Computed values

crystal & method & remark & thermochemical threshold energy at 0 K [eV] \\
\hline
process ZrHCl$_{2}$(g) + e⁻ → ZrCl$_{2}$(g) + H⁺(g) + 2e⁻ & B2GP-PLYP-D3(BJ)//ωB97X-D3(BJ) & not checked against measurements & 16.59 \\